Relaxed structures from a DFT study of Sr on Hf's site next to Zr on Hf's site in HfO2 (P21/c)

They can include metastable forms, forms that only their symmetry keeps from distorting, and reference structures, such as a clean host or a free molecule. Many lattices were held, and may come from another functional. Learned potentials proposed many of the starting structures, and made any amorphous part.

A supercell with the defect (46 Hf, 96 O, 1 Sr and 1 Zr atoms, charge -1, net moment 1 μB), relaxed in HSE06:
144
Lattice="-4.2489 10.3633 -5.2169 4.2489 10.3633 5.2169 11.0918 -5.1816 -5.2374" pbc="T T T"
Sr 7.826 5.274 -8.965
O 6.065 6.588 -7.842
O 6.516 3.698 -7.677
O 6.691 9.05 -7.736
O 8.477 0.862 -7.046
O 3.336 6.01 -7.022
O 8.474 11.25 -7.039
Hf 5.101 4.966 -6.767
O 8.54 6.058 -6.813
Hf 5.096 10.133 -6.771
Hf 7.293 2.353 -6.312
Hf 7.29 7.537 -6.304
Hf 2.224 7.551 -6.332
O 9.029 3.44 -6.056
O 9.001 -1.7 -6.036
O 3.909 3.452 -6.023
O -1.229 8.644 -6.016
O 3.929 8.618 -6.046
O 9.023 8.655 -6.025
O 10.779 -3.851 -5.463
O 10.849 1.264 -5.356
O 0.653 6.4 -5.364
O 5.738 1.25 -5.341
O 5.727 6.421 -5.293
O 10.889 6.468 -5.283
O 0.637 11.599 -5.338
O 5.719 11.61 -5.347
O 10.85 11.564 -5.349
O 6.229 3.924 -5.102
O 1.124 9.078 -5.136
O 6.207 9.108 -5.12
O -2.148 12.301 -4.458
O 8.041 1.722 -4.406
O 2.919 6.916 -4.417
O 8.004 6.964 -4.35
O 2.922 12.093 -4.423
O 8.018 12.074 -4.432
Hf 4.666 2.806 -4.151
Hf 9.754 2.806 -4.15
Hf -0.397 7.842 -4.243
Hf 4.651 13.159 -4.158
Hf 9.729 13.15 -4.163
Hf 9.803 -2.421 -4.147
Hf 4.649 7.986 -4.143
Hf 9.75 7.997 -4.134
Zr -0.46 13.199 -4.147
Hf 6.887 0.198 -3.697
Hf 11.981 0.213 -3.706
Hf 1.795 5.369 -3.692
Hf 6.868 5.404 -3.701
Hf 11.996 5.413 -3.68
Hf 1.738 10.596 -3.704
Hf 6.86 10.571 -3.706
Hf 11.975 10.564 -3.714
Hf 6.876 15.756 -3.711
O 8.601 4.34 -3.451
O 8.606 -0.882 -3.428
O 3.515 4.338 -3.442
O 3.462 9.5 -3.433
O 8.587 9.508 -3.421
O 3.485 14.68 -3.441
O 8.578 14.682 -3.441
O -1.128 9.5 -3.337
O 10.407 11.627 -2.756
O 5.312 1.326 -2.73
O 10.409 1.336 -2.745
O 0.218 6.513 -2.733
O 5.306 6.531 -2.715
O 10.402 6.517 -2.721
O 0.22 11.736 -2.671
O 5.303 11.692 -2.742
O 5.303 16.879 -2.741
O 5.793 -1.346 -2.516
O 5.8 3.841 -2.512
O 10.878 3.846 -2.515
O 0.678 3.856 -2.507
O 5.775 9.028 -2.514
O 10.899 9.015 -2.514
O 0.722 9.064 -2.473
O 5.784 14.193 -2.516
O 0.696 14.253 -2.474
O 2.499 0.848 -1.794
O 7.611 0.842 -1.808
O 7.59 6.021 -1.784
O 2.514 6.051 -1.809
O 12.713 6.06 -1.826
O 2.509 11.242 -1.819
O 7.605 11.221 -1.812
O 2.514 16.404 -1.802
Hf 4.226 15.309 -1.563
Hf 4.223 -0.224 -1.536
Hf -0.904 4.951 -1.522
Hf 4.257 4.978 -1.535
Hf 9.327 4.969 -1.54
Hf 9.334 10.149 -1.545
Hf 4.214 10.157 -1.547
Hf -0.907 15.325 -1.519
Hf -0.883 10.21 -1.379
Hf 1.346 2.39 -1.08
Hf 6.444 2.368 -1.1
Hf 11.531 2.379 -1.105
Hf 1.339 7.523 -1.062
Hf 6.44 7.56 -1.09
Hf 11.554 7.561 -1.086
Hf 6.453 12.739 -1.09
Hf 1.341 12.76 -1.076
Hf 1.283 17.922 -1.111
O 3.094 3.487 -0.887
O 8.171 3.43 -0.842
O 13.167 3.506 -0.816
O 8.161 8.629 -0.825
O 3.029 8.654 -0.813
O 3.07 13.815 -0.82
O 9.98 6.436 -0.125
O 4.87 6.452 -0.108
O 4.886 11.618 -0.137
O 0.113 19.309 -0.053
O 10.442 3.929 0.1
O 0.236 3.954 0.102
O 5.398 3.951 0.087
O 0.239 9.118 0.141
O 5.35 9.114 0.085
O 10.461 9.108 0.097
O 0.253 14.269 0.126
O 5.37 14.28 0.103
O 2.065 6.917 0.795
O 7.173 6.92 0.805
O 12.285 6.911 0.796
O 2.1 12.078 0.802
O 7.186 12.092 0.805
O 2.044 17.31 0.818
Hf 3.795 8.002 1.071
Hf 8.902 7.984 1.067
Hf 3.807 13.165 1.078
Hf 6.009 5.405 1.529
Hf 6.01 10.579 1.514
O 2.651 4.397 1.788
O 2.608 9.489 1.81
O 7.738 9.495 1.795
O 2.627 14.683 1.791
O 4.443 6.543 2.495
O 4.464 11.694 2.453
O 4.94 9.039 2.669
Hf 3.351 10.146 3.692
